Simulation summary

* Cu (space group Fm-3m), Al-Al pair (Al on Cu's site), 108-site supercell: PBEsol on rescaled r2SCAN geometries (remark: the same calculation in r2SCAN missed its lab check on indium's pairs in Cu and Ag; may not be converged with the k-mesh) binding energy (of the most stable configuration found, positive if they attract) 0.009 eV
* gas-phase reaction ZrF2Cl2 → ZrF2Cl + Cl: ωB97M-V//PBE0-D3(BJ) (remark: not checked against measurements) bond dissociation enthalpy at 298 K 486.8 kJ/mol, Gibbs energy of reaction at 298 K and 1 bar 446 kJ/mol, Gibbs energy of reaction at 500 K and 1 bar 418 kJ/mol, Gibbs energy of reaction at 700 K and 1 bar 391 kJ/mol
* InGaZnO₄ in a low-density amorphous state at 4.75 g/cm³, In atom (bonded to 5 O and 1 H; to 6 O without the defect; 1.96 Å from the defect) at an O vacancy holding one H (charge -1; as H on metal; the missing O was bonded to 3 In; nearest metals In at 2.0 Å, In at 2.2 Å, In at 2.3 Å, Ga at 3.2 Å and Zn at 3.6 Å): r2SCAN (remark: not checked against measurements; a learned potential made the glass; it may ionize in a larger cell; metals trap two of the electrons, and in HSE06 such forms are almost never as stable as charge +1; without the cell's charged background, about 0.2 eV higher per unit of positive charge; with the core hole its sign may differ) initial-state In 1s binding-energy shift (relative to its element's mean in the defect-free film) -0.39 eV, initial-state In 1s binding-energy shift (relative to the same atom without the defect) 0.20 eV
* one additional H atom incorporated in an amorphous Pd₈₀Si₂₀ matrix, highest transition state along the easiest infinite diffusion path in a single cell, Pd neighbor distances 1.74/1.75/1.82 Å, no ZPVE: RPBE on rescaled r2SCAN geometries (remark: the same calculation in r2SCAN missed its lab check on diffusion barriers; for H in metallic glasses such barriers are mostly above the measured ones; a learned potential made the glass) activation energy of permeation (per atom, from H2 gas) 0.33 eV, activation energy of diffusion 0.33 eV
* Al (space group Fm3̄m), interstitial H (Hᵢ) diffusion, highest-energy TS for 3D migration, H neighbors: 3 Al: r2SCAN (remark: rough, from a coarse k-mesh) relaxation volume 3.3 Å³
* gas-phase reaction SnCpMe3 → SnMe3 + Cp: a collision-limit estimate on ωB97M(2)//PBE0-D3(BJ) (remark: not checked against measurements) log10 of an upper bound on the high-pressure rate constant in s⁻¹ (200 °C) -8.4, log10 of an upper bound on the high-pressure rate constant in s⁻¹ (300 °C) -3.5, log10 of an upper bound on the high-pressure rate constant in s⁻¹ (400 °C) -0.2
* Σ19 (331)[1-10] symmetric tilt grain boundary in CsCl-type IrAl: PBEsol with spin–orbit coupling + Landauer transport (remark: the same calculation in r2SCAN missed its lab check on pure metals' clean boundaries; may not be converged) specific resistance 8.43 fΩ m², mean electron reflection probability 72.1 %, Landauer conductance per area 0.08554 ×10¹⁵ S/m²
* SrTiO₃ crystallized in a perovskite lattice, (111) film at +3% biaxial strain, space group Cc, pseudocubic axes a ≤ b ≤ c, single domain at 0 K and fixed strain: r2SCAN+rVV10 with PBEsol's Born charges and ε∞ (remark: this method missed its lab check; the cell is polar, so this may be a frozen ferroelectric's response; omits the quantum motion that keeps real SrTiO3 non-polar) permittivity between fields of ±1 MV/cm (normal to the film) 64.9, polarization induced by 1 MV/cm (normal to the film, in the stiffer sense) 5.47 μC/cm², energy density stored at 1 MV/cm (normal to the film, in the stiffer sense) 2.73 J/cm³